First-principles data

r²SCAN+rVV10 predicts that P42/nmc tetragonal HfO2:(Al,F), Al on 6.25% of cation sites, F on 3.12% of anion sites (stress-free, one quasi-random Hf30Al2O62F2 cell) has an effective coordination number of F of 1.8 and a mean bond length around F of 2.052 Å.
RPBE + dilute-defect thermodynamics gives a hafnium vacancy (V_Hf) in Al3Hf [I4/mmm] (D022 structure) (remark: not checked against measurements) an E_f,eff (low T, stoichiometric composition) of 1.75 eV.
r²SCAN ΔSCF on r²SCAN+rVV10 geometries gives an As atom (in AsH2; bonded to 2 H, and to Si of the surface) of reacted AsH3 (split into AsH2 (on Si) and H (on Si)) on clean Si(100)-p(2×2) with buckled dimers (coverage 0.85 per nm²) (remark: not checked against measurements; other products may be lower) an As 3d5/2 core-level shift with respect to As bound to 3 H atoms in gaseous AsH3 of -2.53 eV, an As 3d5/2 XPS shift due to initial-state effects, relative to As with 3 bonded H neighbors in AsH3 vapor of 0.19 eV and a final-state contribution to the As 3d5/2 core-level shift relative to As bonded to 3 H in gas-phase AsH3 of -2.72 eV.
r2SCAN gives aluminum hopping between interstitial positions in N3Nb4 [I4/mmm] a Bader charge on Al at the saddle point of 0.69 e, a m_Al at the TS of 0.0 Bohr magnetons, a V_rel (saddle point) of 21.8 Å^3, a minimum Al-Nb distance at the transition state of 2.36 Å and a minimum Al-N distance at the transition state of 2.93 Å.
HSE06 predicts that fluorine substituting for oxygen in amorphous indium gallium oxide with In:Ga = 2:1 (at an O site originally bonded to Ga at 1.87 Å, Ga at 1.92 Å, In at 2.24 Å) (remark: a learned potential made the glass; not checked against measurements; one site in one model; may include the glass's own relaxation; includes a lasting rearrangement of the glass) has a transition level ε(+1/-1) measured down from the CBM of -0.75 eV.
ωB97M-V//ωB97X-D3(BJ) predicts that the gas-phase dissociation Mo(NtBu)(NMe2)⁺ → Mo(NMe2)⁺ + NtBu (remark: not checked against measurements; a ground state's spin is unsure) has a reaction energy for dissociation at 0 K of 4.44 eV.
HISS predicts that a cobalt dopant on a hafnium site (Co_Hf) in baddeleyite-type hafnium(IV) oxide (net spin 4 μB at charge -1 and 3 μB at charge -2) (remark: the host also self-traps holes; such values missed their lab check) has a 0 K emission peak width (FWHM) for capture of a VBM hole by the -2 charge state of 0.53 eV.
r2SCAN gives a complex of a boron dopant on a gallium site and a magnesium dopant on a gallium site (B_Ga–Mg_Ga) in gallium mononitride (charge -1, C1 symmetry, local vibrational mode: the 8th highest of 8, in a phonon gap) a KE(defect B)/KE(mode) of 0.22, a squared amplitude of the normalised mass-weighted eigenvector on one N atom at a distance of 1.67 Å from the defect B of 0.16, a squared amplitude of the normalised mass-weighted eigenvector on one N atom at a distance of 1.69 Å from the defect B of 0.13, a squared amplitude of the normalised mass-weighted eigenvector on one N atom at a distance of 1.59 Å from the defect B of 0.12, a squared amplitude of the normalised mass-weighted eigenvector on one N atom at a distance of 1.71 Å from the defect B of 0.12 and a squared amplitude of the normalized mass-weighted eigenvector on a Mg atom close to the defect of 0.09.
PBE0-D3(BJ)//ωB97X-D3(BJ) predicts that dissociative electron capture by gaseous OsOF2 to give OsOF + F⁻ (remark: not checked against measurements) has a thermochemical threshold Eth(0 K) of 1.55 eV.
one-shot HSE06 on r²SCAN+rVV10 orbitals and geometries gives a slab model of the tetragonal Hf0.5Zr0.5O2 (001) surface (P42/nmc, free-standing, 4 cation layers) (indexed on a 3.6 × 3.6 × 5.2 Å cell, Hf and Zr in alternate planes, with 2 H2O taken up on each face per 26 Å² cell) (remark: not checked against measurements; it may have no barrier to the lower form; sensitive to the arrangement of H; only metastable; the k-mesh can miss a band edge) a surface ionization potential on the side where the vacuum level lies higher of 6.51 eV, a surface ionization potential on the side where the vacuum level lies lower of 5.94 eV, an electron affinity (E_vac − EC), higher-E_vac face of 1.05 eV, an electron affinity (E_vac − EC), lower-E_vac surface of 0.48 eV and a theoretical bandgap energy (counting any surface states) of 5.45 eV.
r2SCAN predicts that nickel hopping between interstitial positions in monoclinic gallium sesquioxide (path: the lowest for long-range travel along one line, charge +2) (remark: a rival form or path lies close; the supercell may bias an open shell's anisotropy; not checked against measurements) has a lowest principal value of the elastic dipole difference, saddle point minus orientation-averaged ground state (positive = expansive) of -15.0 eV, a second-largest eigenvalue of the migration dipole tensor P_sad − ⟨Pgs⟩, ground state averaged over its orientations, positive sign for dilation of -6.1 eV and a maximum eigenvalue of the elastic dipole difference P_saddle − ⟨Pgs⟩, with ⟨ ⟩ the average over orientations (positive = expansive) of 5.0 eV.
r²SCAN+rVV10 predicts that TiO2:Zr (rutile, 1 Zr_Ti in 8 f.u.) ((110) film at -2% biaxial strain, space group Imm2) (remark: not checked against measurements; for one orientation of the dopants) has a mean bond distance around Ti of 1.939 Å, a shortest nearest-neighbour bond length at Ti sites of 1.878 Å, an effective coordination number of Ti of 5.9, a largest titanium shift from the ideal position of 0.11 Å, a mean bond distance around Zr of 2.049 Å and a shortest nearest-neighbour bond length at Zr sites of 2.022 Å.
ωB97M-V with measured sublimation enthalpies gives the reaction Al(C2H5)3(g) + 1/3 [CuI]3(g) → Cu(s) + Al(C2H5)2I(g) + 1/2 C2H4(g) + 1/2 C2H6(g) (remark: this method missed its lab check) a ΔH_rxn(298 K) of -0.74 eV.
PBEsol gives Ga-doped rutile TiO2 with 1 Ga replacing Ti and 1 interstitial H per 16 formula units (lowest arrangement found, stress-free, space group P1, the ideal rutile cell's axes a ≤ b, single domain at 0 K and fixed strain) (remark: the same calculation in r2SCAN+rVV10 missed its lab check; the rutile cell can't hold a distortion that may lower it; a very soft mode makes the permittivity uncertain along one axis; functionals disagree over twofold along one direction; the cell is polar, so this may be a frozen ferroelectric's response; undoped rutile TiO2 comes out much too soft) a mean static relative permittivity of 359, a static εr (E ∥ a) of 168, a b-axis static dielectric constant of 219 and a zero-frequency relative permittivity for E ∥ c of 690.
PBEsol on rescaled r²SCAN geometries predicts that C at a vacancy trap on the Pt sublattice of platinum dialuminide [Fm-3m] (C next to 8 Al, including the vacancy's formation, C taken from CH4 with release of H2, removed Pt referred to the pure element) (remark: not checked against measurements) has a solution energy E_sol excluding zero-point energy of 5.01 eV and a solution energy including r2SCAN zero-point energy of 4.39 eV.
PBEsol (partly with r²SCAN force constants) + T-matrix and Boltzmann transport gives a Bi-on-Al substitution in sapphire (aluminum(III) oxide) (defect charge q = 0, orientation-averaged) (remark: the same calculation in r2SCAN missed its lab check; may not be converged in the phonon mesh) a critical defect density nc for a 10% loss of lattice thermal conductivity (LTC) at 300 K of 1.2e+19 cm^-3 and a critical defect density nc for a 50% loss of lattice thermal conductivity (LTC) at 300 K of 2e+20 cm^-3.
r²SCAN with HSE06 band edges predicts that a zinc dopant on a lead site (Zn_Pb) in tetragonal lead(II) titanate [P4mm] (with the pure elements as reservoirs) (remark: not checked against measurements) has a formation energy (EF = Eg/2) of 0.60 eV and a lowest-formation-energy charge state at midgap of 0.00 e.
r2SCAN predicts that a free-standing 0.46 nm thick (111) film of Mo3Si [Pm-3n] (7 atomic layers, both faces Si-terminated) (remark: this method missed its lab check on elements' work functions) has a work function of 4.14 eV.
ωB97M-V//ωB97X-D3(BJ) gives the gas-phase dissociation SnMe3(tBu)⁺ → SnMe3 + tBu⁺ (remark: not checked against measurements) a reaction energy for dissociation at 0 K of 1.63 eV.
scalar-relativistic CCSD(T) predicts that an isolated pair of neutral Nb and Tc atoms (lowest electronic state found, relative to the separate atoms) (remark: not checked against measurements) has an interaction energy at a separation of 0.45 Å of 3563.2 eV, an interaction energy at a separation of 0.5 Å of 2563.4 eV, an interaction energy at a separation of 0.6 Å of 1442.0 eV, an interaction energy at a separation of 0.7 Å of 861.1 eV, an interaction energy at a separation of 0.8 Å of 515.2 eV and an interaction energy at a separation of 0.9 Å of 302.3 eV.
r²SCAN+rVV10 predicts that the reaction Ru(dmbd)(CO)3 → Ru(dmbd)(CO)2* + CO (Ru(dmbd)(CO)3 = tricarbonyl(2,3-dimethylbutadiene)ruthenium) at a full inhibitor layer of acetic acid (bound by AcOH + NH2* → C2H3O2* + NH3; 4.3 per nm²) on amorphous Si3N4 with 4.3×10¹⁴ cm⁻² NH2 and 4.3×10¹⁴ cm⁻² NH (1.16 nm² cell) (remark: a spectator ligand has slipped on or left its metal; one patch of a glass that a learned potential made; the slab has a lower form) has a reacting Ru-N distance at the transition state of 2.35 Å and a reacting Ru-C distance at the transition state of 2.85 Å.
r2SCAN predicts that interstitial N2 in a-InGaZnO4 (cooling rate 3 K/ps) (at a site beside a void where it rests at charge 0 as an N2 molecule, with N bonded to no metal, and N bonded to no metal, Fermi level at the conduction band minimum, against N2 gas) (remark: a learned potential made the glass; not checked against measurements; without dispersion; one site in one model) has a formation energy at charge 0 of 1.25 eV.
r²SCAN+rVV10 gives silicon-doped tetragonal-phase HfO2 (P42/nmc), doping level 6.25% of cation sites (clamped to the polar phase's (001) plane at +3% biaxial strain, in its own lowest orientation, one quasi-random Hf30Si2O64 cell) (remark: the tetragonal cell is distorted, and is tetragonal only on average) a V/N_cation of 34.47 Å^3 and a mean biaxial stress (tension positive) of 7.3 GPa.
ωB97M-V//ωB97X-D3(BJ) gives the addition MoO2Br2(g) + SiH4(g) → MoO(SiH3)(OH)Br2(g) (remark: not checked against measurements) a Δ‡H at 298 K (singlet PES, referenced to separated reactants) of 174.9 kJ/mol.